First-principles data

compound	symmetry	theory	result
orthorhombic Bi3GaS6	No. 36	r²SCAN+SOC	energy separation of the spin-split valence bands 12 meV; coefficient α of the SOC-induced valence-band spin splitting 0.15 eV Å; CB spin splitting 640 meV
monoclinic ScSe2	No. 12	r²SCAN+SOC	energy separation of the spin-split valence bands 0.00 meV; coefficient α of the SOC-induced valence-band spin splitting 0.00 eV Å; CB spin splitting 0.00 meV; spin-splitting strength α in the conduction band 0.00 eV Å
AgCuP2S6	C2/c	r²SCAN+SOC	energy separation of the spin-split valence bands 0.00 meV; coefficient α of the SOC-induced valence-band spin splitting 0.00 eV Å; CB spin splitting 0.00 meV; spin-splitting strength α in the conduction band 0.00 eV Å
LiHgGaF6	P-31c	r²SCAN+SOC	energy separation of the spin-split valence bands 0.00 meV; coefficient α of the SOC-induced valence-band spin splitting 0.00 eV Å; CB spin splitting 0.00 meV; spin-splitting strength α in the conduction band 0.00 eV Å
Rb2BeH4	Pnma	r²SCAN+SOC	energy separation of the spin-split valence bands 0.00 meV; coefficient α of the SOC-induced valence-band spin splitting 0.00 eV Å; CB spin splitting 0.00 meV; spin-splitting strength α in the conduction band 0.00 eV Å
cubic Cs2AgScBr6	No. 225	r²SCAN+SOC	energy separation of the spin-split valence bands 0.00 meV; coefficient α of the SOC-induced valence-band spin splitting 0.00 eV Å; CB spin splitting 0.00 meV; spin-splitting strength α in the conduction band 0.00 eV Å
Sr(H2S)(SH)2	Pmc21	r²SCAN+SOC	energy separation of the spin-split valence bands 49 meV; CB spin splitting 0.00 meV
monoclinic Sr2PdTeO6	No. 12	r²SCAN+SOC	energy separation of the spin-split valence bands 0.00 meV; coefficient α of the SOC-induced valence-band spin splitting 0.00 eV Å; CB spin splitting 0.00 meV; spin-splitting strength α in the conduction band 0.00 eV Å
SrSn3O4	P-62c	r²SCAN+SOC	energy separation of the spin-split valence bands 0.00 meV; CB spin splitting 0.00 meV
triclinic Ca2CrN3	No. 2	r²SCAN+SOC	energy separation of the spin-split valence bands 0.00 meV; coefficient α of the SOC-induced valence-band spin splitting 0.00 eV Å; CB spin splitting 0.00 meV; spin-splitting strength α in the conduction band 0.00 eV Å
rhombohedral Sc3RhO6	No. 148	r²SCAN+SOC	energy separation of the spin-split valence bands 0.00 meV; coefficient α of the SOC-induced valence-band spin splitting 0.00 eV Å; CB spin splitting 0.00 meV; spin-splitting strength α in the conduction band 0.00 eV Å
orthorhombic Cs4V2O3S4	No. 62	r²SCAN+SOC	energy separation of the spin-split valence bands 0.00 meV; coefficient α of the SOC-induced valence-band spin splitting 0.00 eV Å; CB spin splitting 0.00 meV; spin-splitting strength α in the conduction band 0.00 eV Å
trigonal RbKSn2Sb2	No. 156	r²SCAN+SOC	energy separation of the spin-split valence bands 110 meV; CB spin splitting 13 meV; spin-splitting strength α in the conduction band 0.75 eV Å
monoclinic C4H2Cl2N2	No. 14	r²SCAN+SOC	energy separation of the spin-split valence bands 0.00 meV; coefficient α of the SOC-induced valence-band spin splitting 0.00 eV Å; CB spin splitting 0.00 meV; spin-splitting strength α in the conduction band 0.00 eV Å
monoclinic C18H12Cl4	No. 14	r²SCAN+SOC	energy separation of the spin-split valence bands 0.00 meV; coefficient α of the SOC-induced valence-band spin splitting 0.00 eV Å; CB spin splitting 0.00 meV; spin-splitting strength α in the conduction band 0.00 eV Å
orthorhombic SrLaCuTe2Se	No. 63	r²SCAN+SOC	energy separation of the spin-split valence bands 0.00 meV; coefficient α of the SOC-induced valence-band spin splitting 0.00 eV Å; CB spin splitting 0.00 meV; spin-splitting strength α in the conduction band 0.00 eV Å
BaYAgTe3	Cmcm	r²SCAN+SOC	energy separation of the spin-split valence bands 0.00 meV; coefficient α of the SOC-induced valence-band spin splitting 0.00 eV Å; CB spin splitting 0.00 meV; spin-splitting strength α in the conduction band 0.00 eV Å
rhombohedral Hg2SnCl2	No. 166	r²SCAN+SOC	energy separation of the spin-split valence bands 0.00 meV; coefficient α of the SOC-induced valence-band spin splitting 0.00 eV Å; CB spin splitting 0.00 meV; spin-splitting strength α in the conduction band 0.00 eV Å
tetragonal NaTlCd2O4	No. 139	r²SCAN+SOC	energy separation of the spin-split valence bands 0.00 meV; coefficient α of the SOC-induced valence-band spin splitting 0.00 eV Å; CB spin splitting 0.00 meV; spin-splitting strength α in the conduction band 0.00 eV Å
triclinic Lu4Hf3O12	No. 2	r²SCAN+SOC	energy separation of the spin-split valence bands 0.00 meV; coefficient α of the SOC-induced valence-band spin splitting 0.00 eV Å; CB spin splitting 0.00 meV; spin-splitting strength α in the conduction band 0.00 eV Å
monoclinic HfBr2Cl6	No. 15	r²SCAN+SOC	energy separation of the spin-split valence bands 0.00 meV; coefficient α of the SOC-induced valence-band spin splitting 0.00 eV Å; CB spin splitting 0.00 meV; spin-splitting strength α in the conduction band 0.00 eV Å
Pb3In2Br8	C2/m	r²SCAN+SOC	energy separation of the spin-split valence bands 0.00 meV; coefficient α of the SOC-induced valence-band spin splitting 0.00 eV Å; CB spin splitting 0.00 meV; spin-splitting strength α in the conduction band 0.00 eV Å
triclinic (N2H6)(C2O2N8)	No. 2	r²SCAN+SOC	energy separation of the spin-split valence bands 0.00 meV; coefficient α of the SOC-induced valence-band spin splitting 0.00 eV Å; CB spin splitting 0.00 meV; spin-splitting strength α in the conduction band 0.00 eV Å
monoclinic Cs4AuHF2	No. 10	r²SCAN+SOC	energy separation of the spin-split valence bands 0.00 meV; coefficient α of the SOC-induced valence-band spin splitting 0.00 eV Å; CB spin splitting 0.00 meV; spin-splitting strength α in the conduction band 0.00 eV Å